Computed values

A (11-20) film of TiAuAl (about 11 Å thick, with In for the outermost Al) was studied in GGA-PBEsol, where its work function equals 4.54 eV.
Within r2SCAN+SOC, a Hf3PtAl3Ge2(10-10) slab [No. 189] (17.6 Å film) is found to have a density of states within about 0.2 eV of the Fermi level of 0.486 states/eV per atom.
The (110) surface of Y3CoTe [P21/m] (13.8 Å film) was studied in HSE06 hybrid DFT (remark: doubtful: it includes the strain energy of another functional's geometry), where its surface energy equals 1.10 J/m2.
In substituting for Ga (site 2 of 3) in Ga6AlSb7 [Imm2] (1 in 12) was studied in TM (remark: doubtful: it includes the strain energy of another functional's geometry), where its substitution energy equals 0.21 eV.
Within SCAN+rVV10, an AlSnS2(11-20) slab [No. 166] (3.5 Å film) is found to have a density of states within about 0.2 eV of the Fermi level of 0.188 states/eV per atom.
Within AM05, a Si4C(11-20) slab [No. 166] (5.2 Å film) (remark: doubtful: it includes the strain energy of another functional's geometry) is found to have a surface energy of 1.03 J/m2.
Within HSE12s, Sc5GeS5 [C2/m] is found to have a density of states within about 0.4 eV of the Fermi level of 0.180 states/eV per atom.
Ga at the Ge position in HfTa2Ge2 [No. 127] (1 in 12) was studied in HSE06 hybrid DFT (remark: doubtful: it includes the strain energy of another functional's geometry), where its substitution energy equals -0.09 eV.
a CsSnBi(11-20) slab [No. 186] (9.2 Å film) was studied in optB86b-vdW, where its electron affinity equals 3.04 eV.
Within HISS, Ag substituting for Cu in Ba2Pd6CuP [R-3m] (1 in 4) is found to have a density of states within about 0.4 eV of the Fermi level of 0.219 states/eV per atom.
Th2NAsO [No. 10] was studied in HSE06 hybrid DFT (remark: doubtful: it includes the strain energy of another functional's geometry), where its formation energy equals -2.43 eV/atom.
Mg4AgGa5 [No. 123] was studied in GGA-PBEsol, where its volume equals 18.0 Å³/atom.
The (100) surface of Mn2Pt5Zn [Pbam] (10.9 Å film) was studied in HSE06 hybrid DFT, where its calculated band gap equals 0.00 eV.
Within r2SCAN+rVV10, CoNbGe2 [No. 129] is found to have a formation energy of -0.29 eV/atom.
Within BEEF-vdW, Au substituting for Rh (site 2 of 3) in La2Rh4NiAs3 [C222] (1 in 12) is found to have a density of states within about 0.4 eV of the Fermi level of 0.810 states/eV per atom, a spin polarisation near the Fermi level of -8.01 %, a net spin moment of the cell of 1.743 μB and a largest spin moment on one atom of 0.380 μB.
Within HSE06 hybrid DFT, an Ag2HgSiSe3Te(010) slab [No. 8] (8.3 Å film) is found to have a surface energy of 0.20 J/m2.
Vanadium at the Cr position (site 3 of 3) in MoCr7 [No. 166] (1 in 28) was studied in r2SCAN meta-GGA, where its lattice constant a equals 8.146 Å, its lattice constant c equals 10.00 Å, its mean distance from the doped site to its 14 nearest neighbours equals 2.681 Å and its change in volume per atom equals 0.413 %.
Within r2SCAN+SOC, neutral interstitial Li in MgPb6S7 [No. 2] (28-atom cell, from the pure elements) (remark: doubtful: it includes the strain energy of another functional's geometry) is found to have a formation energy of -0.54 eV.
a Sc5PtNi4(101) slab [No. 123] (9.3 Å film) was studied in HISS (remark: doubtful: it includes the strain energy of another functional's geometry), where its surface energy equals 1.85 J/m2.
Sc2PtPdGa4 [No. 38] was studied in r2SCAN meta-GGA, where its density of states within about 0.2 eV of the Fermi level equals 0.361 states/eV per atom.
Sn3S4Se2 [P3m1] was studied in r2SCAN+D3(BJ)-ATM, where its formation energy equals -0.53 eV/atom.
a MgHf4N5(110) slab [No. 87] (10.0 Å film) was studied in r2SCAN meta-GGA, where its mean distance to the nearest neighbour equals 2.142 Å, its distance between the film's outermost nuclei equals 8.999 Å and its shortest distance between two atoms equals 2.071 Å.
Within BLYP, Mg at the In position in PdAu2In [No. 119] (1 in 8) is found to have a density of states within about 0.4 eV of the Fermi level of 0.334 states/eV per atom.
A neutral Cu vacancy defect (6-fold site) in CaCu2Zn2 [No. 139] (30-atom cell, from the pure elements) was studied in vdW-DF2 (remark: doubtful: it includes the strain energy of another functional's geometry), where its formation energy equals -0.32 eV.